Calculated properties

At the r²SCAN level, AlZnNi14 [Amm2] shows a cell volume per atom of 11 A^3/atom.
At the r²SCAN level, Ga2Ba5As [I4/mcm] shows an average atomic basin volume of barium from Bader analysis of 34.6 Å³, an average atomic basin volume of gallium from Bader analysis of 40.7 Å³ and an average atomic basin volume of arsenic from Bader analysis of 49.9 Å³.
At the r2SCAN+rVV10 level, ScDySb [P4/nmm] shows an occupation n_5p per Sb atom of 3.8 and a band center ε_5p − EF of occupied Sb states of -3.25 eV.
According to r2SCAN+rVV10, Y2TlCsS4 [P-6m2] has an average partial charge on cesium by Bader partitioning of 0.78 e, an average partial charge on thallium by Bader partitioning of 0.62 e, an average partial charge on yttrium by Bader partitioning of 2.03 e and an average partial charge on sulfur by Bader partitioning of -1.36 e.
According to r²SCAN, AlPt2Ca2 [C2/c] has a compression modulus of 84 GPa.
At the r²SCAN level, Sc4PdCu2Ag [R-3m] shows an interband imaginary permittivity ε″ at 3 eV of 7.5 and an interband imaginary permittivity ε″ at 5 eV of 8.6.
According to r2SCAN+rVV10, SmAg(C2O4)(SO4)·2H2O [P21/c] has an energy separation between the two highest valence bands of 0.00 eV.
At the r²SCAN level, Al2Ga4Ba3 [C2/m] shows a cell volume per atom of 28 A^3/atom.
At the r²SCAN level, Pt4LaCa [F-43m] shows a density of states at the Fermi level with spin-orbit coupling of 0.82 per eV per atom and an atomization energy per atom with SOC of 5.50 eV atom⁻¹.
According to r2SCAN+rVV10, HfAg2Cs2Te4 [C222] has an occupation n_5p per Cs atom of 6.0, a mean energy of the filled cesium 5p states measured from the valence band edge of -8.68 eV, an occupation n_4d per Ag atom of 9.9, a mean energy of the filled silver 4d states measured from the valence band edge of -3.91 eV, an occupation n_5d per Hf atom of 3.0 and an occupation n_5s per Te atom of 1.8.
According to r²SCAN, BaY2Mg3 [P4/mmm] has an optical absorption per unit volume of a small spherical particle in water between 400 and 700 nm of 25 μm²/μm³ and an optical absorption per unit volume of a small spherical particle in water between 700 and 1350 nm of 7.3 μm²/μm³.
At the r²SCAN level, Cu9Mg2La [P63/mmc] shows an electric field gradient Vzz at La of 5.58 ×10²¹ V/m², a lanthanum electric field gradient (EFG) asymmetry parameter of 0.00, a La quadrupolar coupling constant CQ (absolute value) of 27.8 MHz, a highest ν_NQR(La) of 5.95 MHz and an electric field gradient Vzz at Mg of -0.02 ×10²¹ V/m².
At the r2SCAN+rVV10 level, C26H32Cl2MnN4O2 [P-1] shows a total magnetic moment per atom of 0.1 Bohr magnetons per atom.
At the r²SCAN level, Pt5BaSi12 [C2/m] shows a N_5d(EF) of Ba in states/(eV·Ba atom) of 0.24, a N_5d(EF) of Pt in states/(eV·Pt atom) of 0.095 and a N_3p(EF) of Si in states/(eV·Si atom) of 0.15.
According to r²SCAN, Sc4HfAg [P4/mmm] has a N_3d(EF) of Sc in states/(eV·Sc atom) of 1.17, a N_5d(EF) of Hf in states/(eV·Hf atom) of 1.18 and a N_4d(EF) of Ag in states/(eV·Ag atom) of 0.052.
At the r²SCAN level, AlZrAg2 [P4mm] shows a compression modulus of 108 GPa.
According to r²SCAN, Ca2Pd3Ag [R-3m] has a cell volume per atom of 19 A^3/atom.
At the r²SCAN level, PdY6Ge2 [P-62m] shows a total magnetic moment per atom of 0.3 Bohr magnetons per atom.
According to r²SCAN, Al9Fe2Sr [P6/mmm] has an electric field gradient Vzz at Sr of -1.82 ×10²¹ V/m², a strontium electric field gradient (EFG) asymmetry parameter of 0.00, a Sr quadrupolar coupling constant CQ (absolute value) of 13.4 MHz, a highest ν_NQR(Sr) of 2.24 MHz, an electric field gradient Vzz at Fe of 2.39 ×10²¹ V/m² and an iron electric field gradient (EFG) asymmetry parameter of 0.00.
According to r²SCAN, AlZnPtNi [P4mm] has an electric field gradient Vzz at Ni of -0.18 ×10²¹ V/m², a nickel electric field gradient (EFG) asymmetry parameter of 0.00, a Ni quadrupolar coupling constant CQ (absolute value) of 0.692 MHz, a highest ν_NQR(Ni) of 0.346 MHz, an electric field gradient Vzz at Zn of -1.28 ×10²¹ V/m² and a zinc electric field gradient (EFG) asymmetry parameter of 0.00.
At the r²SCAN level, Ni2MgPr2 [P4/mbm] shows a cell volume per atom of 22 A^3/atom.
According to r²SCAN, Sr2NiZn3Ge4 [P-4m2] (remark: metallic, and in good metals electrons carry most of the heat) has a ratio of bulk to shear moduli (K/G) of 2.13, a vl of 4.32 km/s, a S-wave velocity VS of 2.32 km/s, an average sound velocity of 2.59 km/s, a ΘD of 287 K and a minimum phonon thermal conductivity of 0.69 W/m·K.
At the r²SCAN level, Ga2Ru2La [I4/mmm] shows an electric field gradient Vzz at La of 8.35 ×10²¹ V/m², a lanthanum electric field gradient (EFG) asymmetry parameter of 0.00, a La quadrupolar coupling constant CQ (absolute value) of 41.6 MHz, a highest ν_NQR(La) of 8.92 MHz, an electric field gradient Vzz at Ru of 9.17 ×10²¹ V/m² and a ruthenium electric field gradient (EFG) asymmetry parameter of 0.00.
At the r2SCAN shifted to the HSE06 gap level, PuTh3N6 [P-1] shows a calculated absorption onset relative to the band gap of 0.04 eV, a direct-transition absorption onset at α = 10 × 10⁴ cm⁻¹ of 2.64 eV, an α at 589 nm (direct transitions only) of 2.3 per μm and an ideal solar cell efficiency for a 0.5 μm thick absorber with direct absorption only of 20.9 %.